Calculated properties

bare (110) face of molybdenum, (dimethylamino)trimethylsilane adsorbed, 1.12 nm² periodic slab model
functional: r²SCAN+rVV10
shortest adsorbate–surface N–Mo distance (N of the adsorbate, Mo of the surface): 2.45 Å
maximum fractional increase in the molecule's Si-N bond length upon adsorption: 5 %
Bader charge of the adsorbate: -0.12 e